Within r2SCAN molecular dynamics, the recoil ejection of HCl from the surface of (-111) surface of monoclinic HfO2, originally clean, then dosed with 10.7 HCl per nm² (kick along the outward normal to the group HCl as a whole, which has no covalent bonds to the surface and whose Cl lies 2.95 Å below the highest atom, 1.31 nm² cell at 0 K, one trajectory after a recoil of 0.4301 eV) (remark: may be off, as the trajectory didn't conserve energy well) is found to have a ΔE_pot(t = 34.3 fs) of 0.03 eV, a ΔE_pot(t = 70.3 fs) of 0.08 eV, a ΔE_pot(t = 107.8 fs) of 0.12 eV, a ΔE_pot(t = 149.8 fs) of 0.17 eV, a ΔE_pot(t = 194.8 fs) of 0.20 eV and a ΔE_pot(t = 241.3 fs) of 0.23 eV. the Ta_n cluster (n = 2) on silylated α-cristobalite SiO2(101) (OSiMe3 coverage 2.4 nm⁻², OH coverage 2.4 nm⁻²) (unreacted with the surface) was studied in r2SCAN+rVV10 (remark: this method missed its lab check; may include a change of the surface itself; an atom lies within the surface; rests on an intact structure that is metastable against reacting with the surface; the flat form isn't level), where its energy of the heaped or upright form relative to the flat-lying form equals 0.89 eV.